Computed values

YCuAsO (P4/nmm) / DFT (r2SCAN) / reflectance (450 nm) 22 % / reflectance (550 nm) 22 % / reflectance (633 nm) 12 % / reflectance (650 nm) 10 %
ScPdAuZn (#216) / DFT (r2SCAN) / reflectance (450 nm) 33 % / reflectance (550 nm) 32 % / reflectance (633 nm) 79 % / reflectance (650 nm) 81 %
HfSn (P213) / DFT (r2SCAN) / reflectance (450 nm) 42 % / reflectance (550 nm) 44 % / reflectance (633 nm) 47 % / reflectance (650 nm) 47 %
CuBeCr4S8 (#216) / DFT (r2SCAN) / reflectance (450 nm) 36 % / reflectance (550 nm) 35 % / reflectance (633 nm) 32 % / reflectance (650 nm) 32 %
Y2MgSn2 (Immm) / DFT (r2SCAN) / reflectance (450 nm) 45 % / reflectance (550 nm) 47 % / reflectance (633 nm) 48 % / reflectance (650 nm) 48 %
SrMg2AuGe (I4mm) / DFT (r2SCAN) / reflectance (450 nm) 58 % / reflectance (550 nm) 55 % / reflectance (633 nm) 49 % / reflectance (650 nm) 48 %
VRuRh4 (#65) / DFT (r2SCAN) / reflectance (450 nm) 76 % / reflectance (550 nm) 76 % / reflectance (633 nm) 77 % / reflectance (650 nm) 77 %
RuRh2PtGa4 (#166) / DFT (r2SCAN) / reflectance (450 nm) 46 % / reflectance (550 nm) 50 % / reflectance (633 nm) 54 % / reflectance (650 nm) 53 %
Mg5Cu (C2/m) / DFT (r2SCAN) / reflectance (450 nm) 88 % / reflectance (550 nm) 88 % / reflectance (633 nm) 87 % / reflectance (650 nm) 87 %
Y3Au4In2 (Amm2) / DFT (r2SCAN) / reflectance (450 nm) 49 % / reflectance (550 nm) 54 % / reflectance (633 nm) 57 % / reflectance (650 nm) 58 %
Ca2Pd3CuGe4 (#115) / DFT (r2SCAN) / reflectance (450 nm) 47 % / reflectance (550 nm) 66 % / reflectance (633 nm) 73 % / reflectance (650 nm) 73 %
LiMgGa4 (#187) / DFT (r2SCAN) / reflectance (450 nm) 65 % / reflectance (550 nm) 66 % / reflectance (633 nm) 51 % / reflectance (650 nm) 50 %